211 MAX phase Ti₂AlC, tin dopant on an aluminum site, doped with 25% tin by HSEsol → density of states within about 0.4 eV of the Fermi level 0.265 states/eV per atom
Cu₆Zn₆In in C2/m, neutral zinc-site vacancy (site 3 of 3), calculated in a cell of 26 atoms by LDA → density of states within about 0.4 eV of the Fermi level 0.267 states/eV per atom
CrTiZrN3 in I4mm, neutral Cr-on-Zr antisite, 30-atom cell by r²SCAN+rVV10 → density of states within about 0.4 eV of the Fermi level 0.360 states/eV per atom, spin polarisation near the Fermi level -3.40 %, net spin moment of the cell 14.43 μB, largest spin moment on one atom 2.631 μB
MoPO₄F in C2/c by r²SCAN → density of states within about 0.4 eV of the Fermi level 0.212 states/eV per atom, spin polarisation near the Fermi level 100 %, largest spin moment on one atom 1.736 μB
ordered Hf₀.₅Zr₀.₅S₁.₂₅Te₀.₇₅, arsenic dopant on a sulfur site (site 3 of 5) in a sheet, 1 of 15 replaced by r²SCAN+rVV10 → density of states within about 0.4 eV of the Fermi level 0.121 states/eV per atom
PdAu₆ in P4/mmm, mercury dopant on a gold site (10-fold site), 1 of 24 replaced by r²SCAN → density of states within about 0.4 eV of the Fermi level 0.274 states/eV per atom
Ca₂Ag₄ZnGa₃ in C222, germanium dopant on a gallium site (4-fold site), 1 of 9 replaced by HSE → density of states within about 0.4 eV of the Fermi level 0.383 states/eV per atom
PdNi₄Cu₃ in P2/c, gold dopant on a copper site (site 1 of 2), 1 of 12 replaced by GGA-PBEsol → density of states within about 0.4 eV of the Fermi level 1.232 states/eV per atom, spin polarisation near the Fermi level -44.05 %, net spin moment of the cell 7.774 μB, largest spin moment on one atom 0.507 μB
SrCa3Ag4 in Pmm2, Pb substituting for Ag (next to 2 Ag, 6 Ca and 1 Sr), 1 in 16 by r²SCAN+SOC → density of states within about 0.4 eV of the Fermi level 0.530 states/eV per atom
MoReS₃Te in Pm, phosphorus dopant on a sulfur site (site 1 of 3), doped with 16.7% phosphorus by r²SCAN → density of states within about 0.4 eV of the Fermi level 0.424 states/eV per atom
ordered MgHfSb₀.₅As₀.₅ in Cmcm by optB88-vdW → density of states within about 0.4 eV of the Fermi level 0.427 states/eV per atom
CaMg₆Y in P-6m2, neutral magnesium-site vacancy (site 2 of 2), calculated in a cell of 48 atoms by HSE → density of states within about 0.4 eV of the Fermi level 0.567 states/eV per atom
Rb2WF4Cl2 in C2/m, I substituting for Cl, 1 in 8 by r²SCAN+D3(BJ) → density of states within about 0.4 eV of the Fermi level 0.619 states/eV per atom
Fe₃Pt₂Ni₃ in P4mm, neutral platinum-site vacancy (next to 8 Fe and 4 Ni), calculated in a cell of 32 atoms by GGA-PBEsol → density of states within about 0.4 eV of the Fermi level 1.080 states/eV per atom, spin polarisation near the Fermi level -35.79 %, net spin moment of the cell 42.8 μB, largest spin moment on one atom 2.893 μB
VTa₂NbC₄ in R3m by r²SCAN → density of states within about 0.4 eV of the Fermi level 0.388 states/eV per atom
ErNiC₂ in Amm2 by MGGAC → density of states within about 0.4 eV of the Fermi level 0.329 states/eV per atom, spin polarisation near the Fermi level -15.36 %, largest spin moment on one atom 2.978 μB